formula & symmetry & case & method & remark & result \\
\hline
Hf2Zr2NbS10 & P-3m1 & neutral S vacancy (site 3 of 5), 45-atom cell, from the pure elements & LDA & doubtful: it includes the strain energy of another functional's geometry & defect formation enthalpy ΔH$_f$ 4.2 eV \\
tetragonal Ag$_2$NiO$_2$Se$_2$Sr$_2$ (100) surface & I4/mmm & 4.0 Å thick film & r²SCAN & - & density of electronic states g(E) within roughly 0.2 eV on either side of the Fermi level 0.180 states/eV per atom; spin polarization P close to the Fermi level -58.99 %; largest local spin magnetic moment μ$_{spin}$ 1.328 μ_B \\